AcF6Y (space group Pmn21, orthorhombic) by r²SCAN+rVV10 => density 6.57 g/cm³, cohesive energy 6.22 eV/atom
Nb7Sb (space group Im-3m, cubic) by DFT-PBE => density 8.70 g/cm³, energy above competing phases 54 meV/atom, cohesive energy 6.54 eV/atom, states at Fermi level 0.71 per eV per atom
AuCrO2 (space group R-3m, rhombohedral) by DFT-r2SCAN => density 9.71 g/cm³, energy above competing phases 49 meV/atom, cohesive energy 4.74 eV/atom
Mg4Ni2O11U2 (space group P4/mmm, tetragonal) by r²SCAN+U => density 6.08 g/cm³, energy above competing phases 62 meV/atom
S3ScTm (space group Pnma, orthorhombic) by DFT-PBE => density 4.90 g/cm³, energy above competing phases 29 meV/atom
AuCa2N (space group Cmcm, orthorhombic) by DFT-r2SCAN => density 6.15 g/cm³, energy above competing phases -38 meV/atom, cohesive energy 4.01 eV/atom, states at Fermi level 0.08 per eV per atom
CoV (space group Pm-3m, cubic) by DFT-r2SCAN => density 7.57 g/cm³, cohesive energy 4.85 eV/atom, states at Fermi level 0.425 per eV per atom
Al3CoGd2 (space group P63/mmc, hexagonal) by DFT-r2SCAN => density 6.56 g/cm³, energy above competing phases 38 meV/atom, cohesive energy 4.38 eV/atom, states at Fermi level 0.40 per eV per atom